Simulation summary

Pb2CdTeO6 (space group C2/c); r2SCAN meta-GGA; nearest neighbours (Te–O) 1.93 Å; nearest neighbours (Cd–O) 2.27 Å; nearest neighbours (Pb–O) 2.46 Å
ordered CdSe0.2S0.8 (space group R3m, No. 160); r²SCAN+rVV10; distance to the next valence band 0.00 eV